DFT results

Mg4Au2Ga5 [P2/m, No. 10]; r²SCAN; stiffness coefficient c11 132 GPa; stiffness coefficient c12 46.7 GPa; stiffness coefficient c13 62.9 GPa; stiffness coefficient c22 78.4 GPa; stiffness coefficient c23 38.0 GPa; stiffness coefficient c33 132 GPa
K2SrP4O12 [I-4, No. 82]; r²SCAN; stiffness coefficient c16 -2.3 GPa
HfSn2F8 [C2/m, No. 12]; r2SCAN+rVV10 (remark: elastically unstable); stiffness coefficient c44 -0.5 GPa; stiffness coefficient c55 14.7 GPa; stiffness coefficient c66 -5.9 GPa; stiffness coefficient c15 -3.3 GPa; stiffness coefficient c25 6.4 GPa; stiffness coefficient c35 2.6 GPa
fluorite-type lutetium dihydride [Fm-3m, No. 225]; r²SCAN; stiffness coefficient c11 160 GPa; stiffness coefficient c12 66.3 GPa; stiffness coefficient c44 86.2 GPa
Zn3(BO3)2 [P-1]; r²SCAN; stiffness coefficient c24 -7.0 GPa; stiffness coefficient c25 -3.6 GPa; stiffness coefficient c26 -44.8 GPa; stiffness coefficient c34 -14.8 GPa; stiffness coefficient c35 -12.3 GPa; stiffness coefficient c36 -13.7 GPa
SrCu2AlSi [Imm2, No. 44]; r²SCAN; stiffness coefficient c11 153 GPa; stiffness coefficient c12 24.9 GPa; stiffness coefficient c13 60.8 GPa; stiffness coefficient c22 154 GPa; stiffness coefficient c23 54.6 GPa; stiffness coefficient c33 128 GPa
Sr6In2N [Fm-3m, No. 225]; r²SCAN; stiffness coefficient c11 39.1 GPa; stiffness coefficient c12 19.9 GPa; stiffness coefficient c44 24.2 GPa
SrGe2S5 [Fd-3m]; r2SCAN+rVV10; stiffness coefficient c11 67.0 GPa; stiffness coefficient c12 22.9 GPa; stiffness coefficient c44 18.3 GPa
Ca2Pd2Sn [C2/c, No. 15]; r²SCAN; stiffness coefficient c46 1.6 GPa
Ca2RhPd3Ga4 [P-4m2, No. 115]; r²SCAN; stiffness coefficient c11 127 GPa; stiffness coefficient c12 81.2 GPa; stiffness coefficient c13 92.0 GPa; stiffness coefficient c33 131 GPa; stiffness coefficient c44 29.6 GPa; stiffness coefficient c66 37.7 GPa
CsBe2(HPO4)(PO4) [P-1, No. 2]; r²SCAN; stiffness coefficient c45 2.1 GPa; stiffness coefficient c46 3.2 GPa; stiffness coefficient c56 -1.7 GPa
ScRu2Si [Cmcm, No. 63]; r²SCAN; stiffness coefficient c44 85.2 GPa; stiffness coefficient c55 102 GPa; stiffness coefficient c66 109 GPa
C26H16N8O2 [P-1, No. 2]; r2SCAN+rVV10; stiffness coefficient c11 16.2 GPa; stiffness coefficient c12 9.7 GPa; stiffness coefficient c13 8.7 GPa; stiffness coefficient c22 23.5 GPa; stiffness coefficient c23 19.5 GPa; stiffness coefficient c33 27.7 GPa
Ba2ScP2 [Ibam, No. 72]; r2SCAN+rVV10; stiffness coefficient c44 15.0 GPa; stiffness coefficient c55 18.7 GPa; stiffness coefficient c66 17.3 GPa
BaSn5 [Immm, No. 71]; r²SCAN; stiffness coefficient c44 22.6 GPa; stiffness coefficient c55 27.7 GPa; stiffness coefficient c66 23.4 GPa
BaPt4Al4 [I4/m, No. 87]; r²SCAN; stiffness coefficient c16 3.4 GPa
SrMg3SnN4 [Cm, No. 8]; r²SCAN; stiffness coefficient c11 163 GPa; stiffness coefficient c12 57.9 GPa; stiffness coefficient c13 93.7 GPa; stiffness coefficient c22 218 GPa; stiffness coefficient c23 59.0 GPa; stiffness coefficient c33 158 GPa
Nb2NiS6 [C2/m, No. 12]; r2SCAN+rVV10; stiffness coefficient c44 29.0 GPa; stiffness coefficient c55 16.5 GPa; stiffness coefficient c66 10.6 GPa; stiffness coefficient c15 5.1 GPa; stiffness coefficient c25 2.5 GPa; stiffness coefficient c35 16.0 GPa
GaTaO4 [C2/m]; r²SCAN; stiffness coefficient c44 58.5 GPa; stiffness coefficient c55 59.5 GPa; stiffness coefficient c66 62.3 GPa; stiffness coefficient c15 -3.6 GPa; stiffness coefficient c25 -10.5 GPa; stiffness coefficient c35 0.5 GPa
AgAu6Sn [P-6m2, No. 187]; r²SCAN; stiffness coefficient c11 166 GPa; stiffness coefficient c12 124 GPa; stiffness coefficient c13 109 GPa; stiffness coefficient c33 145 GPa; stiffness coefficient c44 14.4 GPa
MnTiVSe2S2 [Cm, No. 8]; r²SCAN; stiffness coefficient c46 -7.9 GPa
La2Y3Ni2 [C2/m, No. 12]; r²SCAN; stiffness coefficient c46 1.1 GPa
Na2HPO3 [P21/c]; r²SCAN; stiffness coefficient c11 47.9 GPa; stiffness coefficient c12 19.5 GPa; stiffness coefficient c13 25.2 GPa; stiffness coefficient c22 55.8 GPa; stiffness coefficient c23 29.0 GPa; stiffness coefficient c33 98.6 GPa
PdRhIrS4 [Imma, No. 74]; r²SCAN; stiffness coefficient c44 33.0 GPa; stiffness coefficient c55 34.0 GPa; stiffness coefficient c66 23.7 GPa
SrCa2In2Ge [Cmcm]; r²SCAN; stiffness coefficient c11 57.6 GPa; stiffness coefficient c12 18.8 GPa; stiffness coefficient c13 23.7 GPa; stiffness coefficient c22 77.2 GPa; stiffness coefficient c23 19.2 GPa; stiffness coefficient c33 80.4 GPa
Bi3In5S12 [C2/m]; r²SCAN; stiffness coefficient c44 27.0 GPa; stiffness coefficient c55 24.7 GPa; stiffness coefficient c66 15.8 GPa; stiffness coefficient c15 -10.2 GPa; stiffness coefficient c25 -2.0 GPa; stiffness coefficient c35 2.2 GPa
K2LaTa5O15 [P4/mbm]; r²SCAN; stiffness coefficient c11 324 GPa; stiffness coefficient c12 107 GPa; stiffness coefficient c13 83.6 GPa; stiffness coefficient c33 447 GPa; stiffness coefficient c44 79.3 GPa; stiffness coefficient c66 119 GPa
Y4Cu6MnS10 [P-1]; r²SCAN; stiffness coefficient c24 1.8 GPa; stiffness coefficient c25 -3.9 GPa; stiffness coefficient c26 1.8 GPa; stiffness coefficient c34 3.1 GPa; stiffness coefficient c35 -7.0 GPa; stiffness coefficient c36 -3.9 GPa
Pt2CuZn [Cmmm]; r²SCAN; stiffness coefficient c11 331 GPa; stiffness coefficient c12 187 GPa; stiffness coefficient c13 125 GPa; stiffness coefficient c22 222 GPa; stiffness coefficient c23 185 GPa; stiffness coefficient c33 326 GPa
La3CoSn [P-1, No. 2]; r²SCAN; stiffness coefficient c11 73.4 GPa; stiffness coefficient c12 28.1 GPa; stiffness coefficient c13 33.2 GPa; stiffness coefficient c22 80.8 GPa; stiffness coefficient c23 32.5 GPa; stiffness coefficient c33 65.5 GPa
CsLiN2H4S2O6 [P-1, No. 2]; r²SCAN; stiffness coefficient c44 6.1 GPa; stiffness coefficient c55 13.6 GPa; stiffness coefficient c66 12.8 GPa; stiffness coefficient c14 0.7 GPa; stiffness coefficient c15 1.9 GPa; stiffness coefficient c16 -0.4 GPa
C13H9N5O5Zn [C2/c, No. 15]; r2SCAN+rVV10; stiffness coefficient c11 119 GPa; stiffness coefficient c12 25.8 GPa; stiffness coefficient c13 28.4 GPa; stiffness coefficient c22 66.8 GPa; stiffness coefficient c23 22.7 GPa; stiffness coefficient c33 32.8 GPa